formula & space group & case & theory & result \\
\hline
Ba1 P1 Pt2 & I41/amd, No. 141 & - & r2SCAN & density of electronic states g(E) within roughly 0.2 eV on either side of the Fermi level 0.310 states/eV per atom \\
Mg1 Pd4 Sb3 Sr2 & P-4m2, No. 115 & ε_biax = +1.2% in the (100) plane & LDA & density of electronic states g(E) within roughly 0.2 eV on either side of the Fermi level 0.428 states/eV per atom \\
ordered Nb2.5Ta0.5W2 & P4/mmm, No. 123 & - & PBEsol & density of electronic states g(E) within roughly 0.2 eV on either side of the Fermi level 0.788 states/eV per atom; elastic stiffness constant C11 367.3 GPa; elastic stiffness constant C12 170.6 GPa; elastic stiffness constant C13 171.4 GPa; elastic stiffness constant C33 352.0 GPa \\
Ir2Co3PtAl2 & Pmmm & +1% biaxial strain in the (001) plane, other dimensions held & HSE06 & density of electronic states g(E) within roughly 0.2 eV on either side of the Fermi level 0.255 states/eV per atom; degree of spin polarisation around EF -26.44 %; largest local magnetic moment (spin contribution) 2.163 μ_B \\
C2 Pt1 V5 & Immm, No. 71 & - & r2SCAN & density of electronic states g(E) within roughly 0.2 eV on either side of the Fermi level 0.910 states/eV per atom \\
Pd7Ge & Fm-3m & +1.2% biaxial strain in the (001) plane & optPBE-vdW & density of electronic states g(E) within roughly 0.2 eV on either side of the Fermi level 1.361 states/eV per atom; strain energy Es 1.170 meV/atom; mean in-plane normal stress in the tension-positive convention 1.014 GPa \\
Al1 Cu6 Ge1 & P4/mmm, No. 123 & - & HSE06 & density of electronic states g(E) within roughly 0.2 eV on either side of the Fermi level 0.191 states/eV per atom \\
Al1 O1 Sb1 Zn1 & P4/nmm, No. 129 & - & WC & density of electronic states g(E) within roughly 0.2 eV on either side of the Fermi level 0.365 states/eV per atom \\